Zn2Si2PSb2As (No. 5)
functional: r2SCAN
calculated energy gap: 0.71 eV

Ca2Ru3CoB4 (P-4m2)
functional: r2SCAN
electronic density of states near the Fermi level (within about 0.4 eV): 0.423 states/eV per atom

PtHfSe3Te (No. 8)
functional: vdW-DF2
electronic density of states near the Fermi level (within about 0.4 eV): 0.212 states/eV per atom

LiNaO2 (No. 8)
functional: SevenNet-0+D3(BJ) (machine-learned potential)
remark: doubtful: the cell and its end members may not have kept one structure
mixing energy relative to LiO and NaO in the C2/m structure: 5.214 meV per atom

6H-ZnS (No. 186), zinc-site titanium (site 1 of 3), on 1 of 18 sublattice sites
functional: HSE06
remark: doubtful
calculated largest gap near EF: 1.617 eV
experiment: undoped ZnS (6H, P63mc): band gap = 3.84 eV

Hg2SeS (P21/m)
functional: mBJ
average electron effective mass: 0.59 m0

BaPbHgO2Br2 (Cm), neutral Pb vacancy, 28-atom cell, from the pure elements
functional: HSE06
energy of formation: 4.84 eV

AgAu4 (No. 139), neutral gold vacancy (next to 12 Au), Ag-rich environment, 25 atoms per supercell
functional: r2SCAN+SOC
remark: doubtful: it includes the strain energy of another functional's geometry
energy of formation: 0.47 eV

NiCo8Fe2Mn (No. 35)
functional: PBEsol
remark: doubtful
magnetization M: 1.12 μB per atom

NiCoFe5Mn (No. 71), neutral nickel vacancy, 32-atom supercell
functional: r2SCAN+rVV10
electronic density of states near the Fermi level (within about 0.4 eV): 0.661 states/eV per atom
spin polarisation near the Fermi level: -49.30 %
total spin moment ms of the cell: 77.59 μ_B
largest atomic spin magnetic moment: 3.187 μ_B

Al4Pt4Ba, slab cut parallel to the (101) plane, thickness: approx. 8 Å, indexing: ordered cell, substitution: Zn for outermost Al
functional: BEEF-vdW
workfunction: 4.48 eV

Cu2AgSbSe4 (No. 121), antimony-site silicon, on 1 of 4 sublattice sites
functional: r2SCAN
lattice parameter along the a axis: 5.814 angstrom
lattice constant c: 11.14 angstrom
mean distance between the dopant and its 4 nearest neighbours: 2.313 angstrom
volume change per atom: -2.561 %

Zn2CuTa (1 1 0) (No. 99), d_slab = 4.0 Å
functional: PBEsol
surface energy σ: 1.79 J/m2

NaKRb2Cs8As4 (No. 44)
functional: PET-OMAD-S (machine-learned potential)
formation energy: -0.31 eV per atom

ZnSr4 (No. 139), zinc-site copper, on 1 of 5 sublattice sites
functional: r2SCAN+SOC
electronic density of states near the Fermi level (within about 0.4 eV): 1.037 states/eV per atom

IrFe5 (1 0 0) (No. 65), d_slab = 4.0 Å
functional: LDA
magnetization M: 2.29 μB per atom